Calculated properties

[r2SCAN+rVV10] isolated Ru adatom on 2 ML of pseudomorphic Cu on Co(0001) (remark: this method missed its lab check on metal adatoms; the added element's arrangement is assumed): ΔE_ads from the free atom (negative = exothermic) = -3.519 eV
[r2SCAN+rVV10] amorphous SiO2, reaction Si-O + H2 → Si-H + H-O of one molecule with one Si-O bond, at one 1.62 Å bond picked as typical, with the attacked Si bonded to 4 O, and the leaving O to 2 Si at an angle of 139° to the bond (remark: a learned potential made the glass): ZPE correction to the energy of the reactant complex (relative to the isolated molecule and pristine glass) = 0.08 eV, ΔZPE of reaction (vs. free molecule + bare glass) = 0.27 eV
[RPBE//rev-vdW-DF2] the reaction CH2C(CH2)O* → CH2C(CH)O* + H* on Cu(111) (remark: not checked against measurements): ΔE of reaction with adsorbates at infinite separation = 1.17 eV
[DD-RSH-CAM] monoclinic HfO2 (P2_1/c), Au at an interstitial site (remark: a lower state may be missing; spin-orbit coupling matters here, and is left out; the carriers may be the host's own; less sure for a partly filled d or f shell; a charge may not be stable; this method missed its lab check): transition level ε(3+/2+) measured from the VBM = 2.72 eV, transition level ε(3+/2+) measured down from the CBM = 4.06 eV, transition level ε(2+/+) measured from the VBM = 2.80 eV, transition level ε(2+/+) measured down from the CBM = 3.98 eV